Simulation summary

Crystal & Space group & Theory & Result \\
\hline
Cu$_{4}$MnCdSn$_{2}$S$_{8}$ & Amm2, No. 38 & PBE & mean separation ⟨d⟩ between cadmium and its 4 closest neighbors 2.549 Å \\
ordered Mg$_{0.25}$Cd$_{0.25}$Zn$_{0.5}$O & Pm, No. 6 & PBE & mean separation ⟨d⟩ between cadmium and its 4 closest neighbors 2.201 Å; mean separation ⟨d⟩ between magnesium and its 4 closest neighbors 2.019 Å \\
ordered Zn$_{0.8}$Cd$_{0.2}$S$_{0.6}$Se$_{0.4}$ & Cm, No. 8 & PBE & mean separation ⟨d⟩ between cadmium and its 4 closest neighbors 2.573 Å; mean separation ⟨d⟩ between zinc and its 4 closest neighbors 2.419 Å \\
RbH$_{2}$CdOI$_{3}$ & Cc, No. 9 & PBEsol & mean separation ⟨d⟩ between cadmium and its 4 closest neighbors 2.785 Å \\
NaLaZnCd$_{3}$P$_{4}$ & Pm, No. 6 & PBEsol & mean separation ⟨d⟩ between cadmium and its 4 closest neighbors 2.622 Å; mean separation ⟨d⟩ between zinc and its 4 closest neighbors 2.533 Å \\
MgCd5SSe2Te3 & Cm & PBE & mean separation ⟨d⟩ between cadmium and its 4 closest neighbors 2.754 Å; mean separation ⟨d⟩ between magnesium and its 4 closest neighbors 2.732 Å \\
cadmium mercury sulfide Cd$_{5}$HgS$_{6}$ & Pm, No. 6 & PBEsol & mean separation ⟨d⟩ between cadmium and its 4 closest neighbors 2.526 Å \\